Formula, Space group, System, Method, Remark, Result
BaSc2ZrO6, Pmn2_1, "barium-site lanthanum, 1 of 4 replaced", MACE-MPA-0 (machine-learned potential), -, substitution energy E_sub -1.63 eV
HfCu2In, -, "slab cut parallel to the (110) plane, approximately 9 Å thick, with Co on the outermost Cu sites", HSE06, doubtful: the result may owe much to the strain of another method's geometry, work function φ 4.30 eV
NiS2, -, sheet, HSE06, -, E_vac − E_CBM 3.79 eV
BaHg2, Imma, "(1 1 0) surface, 6.5 Å thick layer", MACE-MPA-0 (machine-learned potential), -, surface energy 0.41 J m⁻²